{"compound": "Pb2OF2", "space_group": "P42/nmc", "system": "(100) surface, 8.2 Å film", "method": "PBEsol", "conduction band minimum below the vacuum level [eV]": 2.94}
{"compound": "Na3CoO2", "space_group": "No. 136", "system": "(100) surface, t_film = 9.3 Å", "method": "HISS", "conduction band minimum below the vacuum level [eV]": 1.61}